With BEEF-vdW, on RPBE's structures, we obtain for the (010) surface of Mg₄Hg₃In intermetallic (#47) (slab: large) (remark: relaxed again to a volume 9% larger than its try's) an E_ads(Cl) from BEEF-vdW of -1.79 eV, a ΔE_OH* (BEEF-vdW) of -1.40 eV and a BEEF-vdW adsorption energy difference E_ads(Cl) − E_ads(OH) of -0.391 eV.